{"compound": "Nb3Te2", "space_group": "I4/mmm", "system": "-1.5% uniaxial strain along [110]", "method": "rev-vdW-DF2", "computed bandgap [eV]": 0.00}